Within rev-vdW-DF2, the reaction Al(C2H5)2(acac)* → Al(C2H5)(acac)* + C2H5* on Al-terminated NiAl(100) (acac: acetylacetonate) (remark: this method missed its lab check) is found to have an Ea from the adsorbed reactant of 0.30 eV and a transition-state level on the energy profile, with the gas-phase reactant as zero of -2.93 eV.
Within r2SCAN+rVV10//rev-vdW-DF2, SiI2CH3* dissociation to SiICH3* and I* on C54-phase TiSi2(131) with mixed Si/Ti termination (indexed with a < b < c) (remark: the same calculation in rev-vdW-DF2 missed its lab check) is found to have an Ea from the adsorbed reactant of 0.04 eV.
Within optB88-vdW//rev-vdW-DF2, IrCl(CO)3* → Ir(CO)3* + Cl* on Ir(111) precovered with 7.8 Si/nm² (periodic surface cell of 1.03 square nanometres) (remark: the same calculation in rev-vdW-DF2 missed its lab check on clean surfaces' barriers; a bond is so stretched that an adsorbate may be little more than its pieces; it may split as it lands; the surface itself rearranges) is found to have an Ea from the adsorbed reactant of 0.01 eV.
the surface dissociation step CH3CH2NHCH3* + * → CH3CHNHCH3* + H* on Co/Si-terminated CoSi2(110) was studied in rev-vdW-DF2 (remark: this method missed its lab check), where its Ea from the adsorbed reactant equals 0.92 eV and its transition-state level on the energy profile, with the gas-phase reactant as zero equals -0.32 eV.
Within r2SCAN+rVV10//rev-vdW-DF2, the reaction HCOOH* → COOH* + H* on Ru(0001) precovered with 1.3 hfac per nm² (1.59 nm² cell, hfac: hexafluoroacetylacetonate) (remark: the same calculation in rev-vdW-DF2 missed its lab check on clean surfaces' barriers; an adsorbed state may be short-lived) is found to have an Ea from the adsorbed reactant of 0.25 eV.
the reaction Si3H8* → SiH3SiH2* + SiH3* on Ni/Si-terminated NiSi(111) precovered with 1.9 (EtCp) per nm² (periodic surface cell of 1.54 square nanometres) was studied in optB88-vdW//rev-vdW-DF2 (remark: the same calculation in rev-vdW-DF2 missed its lab check on clean surfaces' barriers; the barrier may be too high, as the path starts above the reactants' lowest state; the saddle has no imaginary mode on a rigid slab; an earlier saddle may be higher), where its Ea from the adsorbed reactant equals 0.69 eV, its transition-state energy relative to the separately adsorbed products equals 2.28 eV and its transition-state level on the energy profile, with the gas-phase reactant as zero equals 0.06 eV.
Within r2SCAN+rVV10//rev-vdW-DF2, the reaction Mo(N(CH3)2)3(NH3)* → Mo(HN(CH3)2)(N(CH3)2)2(NH2)* on Mo/N-terminated β-Mo2N(001) (remark: the same calculation in rev-vdW-DF2 missed its lab check; only an estimate, as no saddle converged; further bonds break past the saddle) is found to have an Ea from the adsorbed reactant of 1.08 eV.
the reaction H2* → 2 H* on Cl-precovered (5.6 nm⁻²), Al-terminated RuAl(100) (periodic surface cell of 1.07 square nanometres) was studied in r2SCAN+rVV10//rev-vdW-DF2 (remark: the same calculation in rev-vdW-DF2 missed its lab check on clean surfaces' barriers; the search may have missed a lower arrangement of the layer), where its Ea from the adsorbed reactant equals 1.06 eV, its transition-state energy relative to the separately adsorbed products equals 1.78 eV, its transition-state level on the energy profile, with the gas-phase reactant as zero equals 0.79 eV and its transition-state energy relative to that on the clean surface, both referenced to the gas phase equals -0.01 eV.
Within rev-vdW-DF2, the surface dissociation step (CH3)3CNH2* + * → (CH3)3CNH* + H* on Hf/N-terminated HfN(100) (remark: this method missed its lab check; the barrier may be too low, as DFT didn't follow the whole path) is found to have an Ea from the adsorbed reactant of 0.98 eV and a transition-state level on the energy profile, with the gas-phase reactant as zero of -0.29 eV.
MoCl4* → MoCl3* + Cl* on Mo(321) precovered with 5.4 Si/nm² (periodic surface cell of 1.11 square nanometres) was studied in r2SCAN+rVV10//rev-vdW-DF2 (remark: the same calculation in rev-vdW-DF2 missed its lab check on clean surfaces' barriers; it may split as it lands), where its Ea from the adsorbed reactant equals 0.04 eV.
dissociation of surface-bound cyclo[C(CHCH2)CHCHCHCH] into cyclo[C(CHCH)CHCHCHCH]* and H* on Ni2Al3(10-11) terminated by Al was studied in optB88-vdW//rev-vdW-DF2 (remark: the same calculation in rev-vdW-DF2 missed its lab check), where its Ea from the adsorbed reactant equals 1.82 eV.
Within r2SCAN+rVV10//rev-vdW-DF2, HI* → H* + I* on Cl-precovered Rh(111) (7.0 Cl/nm²) (periodic surface cell of 1.01 square nanometres) (remark: the same calculation in rev-vdW-DF2 missed its lab check on clean surfaces' barriers; an adsorbed state may be short-lived; the slab's lower magnetic state isn't used) is found to have an Ea from the adsorbed reactant of 0.23 eV.